GaPd2Sr (C2/m, No. 12), Li replacing Ga (site 2 of 2), site fraction 1/9 by r2SCAN meta-GGA → density of states N(E) averaged over approximately E_F ± 0.4 eV 0.378 states/eV per atom